DFT results

Compound	Space group	Method	Result
La₂Sc₂Ge₂O	I4/mmm, #139	DFT (r2SCAN)	mean interband ε″ (800–2500 nm) 16
AgZn₄Ga intermetallic	F4̄3m, #216	DFT (r2SCAN)	reflectivity for light of wavelength 450 nm 80 %; reflectivity for light of wavelength 550 nm 82 %; reflectivity for light of wavelength 633 nm 79 %; reflectivity for light of wavelength 650 nm 79 %